r²SCAN predicts that the (103) facet of tetragonal BaRhGe3 [No. 107] has a surface energy per unit area of 0.88 J m⁻². r²SCAN gives a neutral nitrogen vacancy defect (Vac_N) in rhombohedral Y5Zr3N8 [No. 166] a change in net magnetic moment per vacancy of 0.00 Bohr magnetons.